cubic perovskite yttrium orthoaluminate
functional: RPA@r2SCAN
ΔEf: -3.57 eV/atom
lab value: YAlO3 (perovskite, Pnma): formation enthalpy = -1813.4 kJ/mol (298 K)

Hf2Zr4Pt3Rh3 in Pmmn, superlattice with a 2 + 2 repeat
functional: PET-MAD-S 1.6 (machine-learned potential)
ΔEf: -1.05 eV/atom

Mo2Ni3Pt3 in R-3m, 1 + 1 superlattice
functional: DFT (PBEsol)
ΔEf: -0.02 eV/atom

FeCoZnSi in P4/mmm, superlattice with a 1 + 1 repeat
functional: MS1
remark: doubtful: it includes the strain energy of another functional's geometry
ΔEf: -0.21 eV/atom

V4Cr in R-3m
functional: vdW-DF-cx
remark: doubtful: it includes the strain energy of another functional's geometry
ΔEf: -0.03 eV/atom

Sc2Ir4SnGe in P4/mmm, superlattice with a 1 + 1 repeat
functional: DFT (r2SCAN)
ΔEf: -0.73 eV/atom

La2Au8InAg in P-4m2, superlattice with a 1 + 1 repeat
functional: DFT (PBEsol)
ΔEf: -0.48 eV/atom

Tl2Ag2SeS in P4mm, superlattice with a 1 + 1 repeat
functional: rev-vdW-DF2
ΔEf: -0.24 eV/atom

InGa3PNAs2 in Pmm2, 1 + 1 superlattice
functional: hybrid DFT (HSE06)
remark: doubtful: it includes the strain energy of another functional's geometry
ΔEf: -0.22 eV/atom

InAl2NAs2 in P3m1
functional: DFT (PBEsol)
ΔEf: -0.31 eV/atom

CoIr2PdSi2Ge2 in Pm, superlattice with a 1 + 1 repeat
functional: DFT (r2SCAN)
ΔEf: -0.47 eV/atom

NiPtGe4 in P2/m, 1 + 1 superlattice
functional: DFT (PBEsol)
ΔEf: -0.29 eV/atom